{"compound": "gas-phase ion-pair formation e⁻ + ZrCl2(OMe) → ZrCl(OMe)⁺ + Cl⁻ + e⁻", "method": "B2GP-PLYP-D3(BJ)//ωB97X-D3(BJ)", "remark": "not checked against measurements", "0 K thermochemical threshold energy [eV]": 8.31}
{"compound": "Cl-covered Si0.5Ge0.5(001)-(2×1) under −2.0% epitaxial strain, commensurate with Si", "system": "reaction SiH4(g) + Cl* → H* + SiH3Cl(g) (exchange with a surface group; the two bonds swap partners) at a surface Si atom, surface cell area 2.36 nm²", "method": "transition-state theory on rev-vdW-DF2//r2SCAN+rVV10", "remark": "not checked against measurements; one random arrangement of the alloy", "common logarithm of the barrier-crossing frequency per free site, in s⁻¹, from the gas at 1 Torr and 400 °C": -7.3, "common logarithm of the barrier-crossing frequency per free site, in s⁻¹, from the gas at 1 Torr and 600 °C": -4.8, "common logarithm of the barrier-crossing frequency per free site, in s⁻¹, from the gas at 1 Torr and 800 °C": -3.3, "common logarithm of the barrier-crossing frequency per free site, in s⁻¹, from the gas at 1 Torr and 1000 °C": -2.2}
{"compound": "monoclinic (P21/c) HfO2 with Ce on 6.25% of the cation sites", "system": "clamped to the polar phase's (111) plane at -1% biaxial strain, in its own lowest orientation, one quasi-random Hf30Ce2O64 cell", "method": "r2SCAN", "remark": "not checked against measurements; the monoclinic phase is strongly distorted", "min(apc, bpc, cpc) [angstrom]": 5.066, "pseudocubic lattice parameter bpc, with apc ≤ bpc ≤ cpc [angstrom]": 5.188, "long-axis lattice parameter of the pseudocubic cell [angstrom]": 5.399}
{"compound": "bare (110) face of tungsten", "system": "reaction HfCp2Cl2 → C10H9Cl2Hf* + H* (by C-H scission; HfCp2Cl2 = dichlorobis(cyclopentadienyl)hafnium) at a full inhibitor layer of bis(dimethylamino)dimethylsilane (bound by SiMe2(NMe2)2 → SiC4H12N* + C2H6N*; 1.3 per nm²), 10 Pa gas pressure, 1.48 nm² cell", "method": "transition-state theory on optB88-vdW//r2SCAN+rVV10", "remark": "not checked against measurements; the inhibitors move aside, over an unknown barrier; with estimated vibrations", "Arrhenius activation energy Ea with the adsorbed state as initial state, T = 250 °C [eV]": 1.32, "lg(k/s⁻¹) for the reaction starting from the adsorbed state, 250 °C": -0.8, "log10 of the back-reaction rate constant in s⁻¹ at 250 °C": 4.1, "log10 of the reactive sticking probability at 250 °C": -14.4}
{"compound": "WSi2", "space_group": "I4/mmm", "system": "C11b structure, in shear on (001) along [110], other stresses relaxed", "method": "r2SCAN", "Cauchy shear stress at 1.4% shear strain [GPa]": 3.09, "Cauchy shear stress at 3.5% shear strain [GPa]": 7.71, "Cauchy shear stress at 7% shear strain [GPa]": 15.2, "Cauchy shear stress at 10.5% shear strain [GPa]": 22.0, "Cauchy shear stress at 14% shear strain [GPa]": 28.0, "Cauchy shear stress at 17.5% shear strain [GPa]": 33.1}
{"compound": "a free-standing (111) film of 5 cation layers cut from polar orthorhombic (Pca21) HfO2", "system": "polar axis c, with 2 H2O taken up on each face per 45 Å² cell", "method": "r2SCAN+rVV10", "remark": "not checked against measurements", "⟨M–O⟩ bond length of 3-coordinated O at the positive polar (P⁺) termination [angstrom]": 2.13, "average Bader charge on O atoms bonded to 3 cations at the positively polarized surface [e]": -1.33, "⟨M–O⟩ bond length of 4-coordinated O at the positive polar (P⁺) termination [angstrom]": 2.19, "average Bader charge on O atoms bonded to 4 cations at the positively polarized surface [e]": -1.35, "mean bond distance to the cation for 1-coordinate OH on the positively polarised face [angstrom]": 2.01, "average net Bader charge of 1-fold cation-coordinated OH at the positive polar surface [e]": -0.67}
{"compound": "amorphous-phase InGaZnO4", "system": "In atom (bonded to 5 O; to 6 O without the defect; 2.22 Å from the defect) at an O vacancy (charge +2; the missing O was bonded to 3 In and 1 Ga; nearest metals In at 2.2 Å, Ga at 2.2 Å, In at 2.4 Å, In at 2.9 Å and Zn at 3.5 Å)", "method": "r2SCAN", "remark": "such values missed their lab check, which had only other elements; a learned potential made the glass", "indium-115 quadrupolar coupling C_Q [MHz]": 185, "asymmetry ηQ of the quadrupole coupling tensor": 0.61}
{"compound": "gas-phase reaction SiBr3N(CH3)2 → CH3NCH2 + SiHBr3", "method": "ωB97M-V//PBE0-D3(BJ)", "remark": "not checked against measurements", "enthalpy of reaction at 298 K [kJ/mol]": 167.4}
{"compound": "solid Cu(C8H13N2)2 (C8H13N2 has SMILES CN=C(C)C=C1CCC[N-]1)", "system": "molecular crystal, space group Pbca, 8 formula units per primitive cell, an ordered model of a disordered crystal", "method": "PBE0-D4//rev-vdW-DF2", "remark": "the same calculation in rev-vdW-DF2 missed its lab check on differences between like compounds", "energy of sublimation in the static-lattice approximation [kJ/mol]": 127.8, "estimated sublimation enthalpy ΔH_sub at 298 K (static ΔE_sub − 2RT) [kJ/mol]": 122.9, "D4 dispersion correction to the static sublimation energy [kJ/mol]": 140.6}
{"compound": "gas-phase reaction Pd(PF3)4 → Pd(PF3)3 + PF3", "method": "a collision-limit estimate on ωB97M-V//PBE0-D3(BJ)", "remark": "not checked against measurements; at the collision or kT/h limit", "upper bound on log10(k∞/s⁻¹) at 300 °C": 13.1}
{"compound": "the aqueous cleavage of the Ge-Si bond of GeH2(SiH3)-SiH3 (a cluster model of SiGe) by OH⁻ with N(CH3)4⁺", "system": "3 further explicit waters, etchant at 1 mol/L, its parts already together, direct path with no adduct", "method": "LC-ωPBE-D3(BJ)/SMD//B3LYP-D4", "remark": "this method missed its lab check; no saddle was found, so a constrained structure stands in for it", "G(TS1) − G(separated reactants) at 25 °C (forming Ge–O and breaking Ge–Si with H transfer) [kJ/mol]": 120.9}
{"compound": "H-terminated Si(001)-(2×1) apart from the reaction site, with one subsurface Ga atom directly below the reaction site", "system": "reaction SiH2Cl2(g) → SiH2Cl* + Cl* (dissociative adsorption) at the two atoms of one dimer (bare Si and bare Si), surface cell area 2.36 nm²", "method": "transition-state theory on HSE06-D3(BJ)//r2SCAN+rVV10", "remark": "r2SCAN+rVV10 missed its lab check on barriers", "lg(k/s⁻¹), adsorbed state → TS, at 800 °C": 9.7, "lg(k/s⁻¹), adsorbed state → TS, at 1000 °C": 10.1}